Computed values

1. Y-Pd-Ga compound YPd<sub>3</sub>Ga<sub>4</sub> [P4/mmm], Zn incorporated on the Ga sublattice (ZnGa), 1 out of 16: DFT (PBEsol) density of electronic states g(E) within roughly 0.4 eV on either side of the Fermi level 0.473 states/eV per atom
2. Y<sub>4</sub>PtSe<sub>2</sub>S [P2/m]: hybrid DFT (HSE06) density of electronic states g(E) within roughly 0.4 eV on either side of the Fermi level 0.443 states/eV per atom
3. Sc-Co-Zn compound Sc<sub>3</sub>Co<sub>2</sub>Zn<sub>3</sub> [P31m], Al incorporated on the Zn sublattice (AlZn), 1 out of 9: hybrid DFT (HSE06) (remark: doubtful: it relaxed to a cell whose proportions differ from the given one's by over 8%) density of electronic states g(E) within roughly 0.4 eV on either side of the Fermi level 0.490 states/eV per atom
4. Sn<sub>2</sub>SiGe<sub>3</sub> [I-4m2], neutral vacant Ge site (VGe) (next to 4 Sn), calculated in a cell of 30 atoms: hybrid DFT (HSE06) density of electronic states g(E) within roughly 0.4 eV on either side of the Fermi level 0.106 states/eV per atom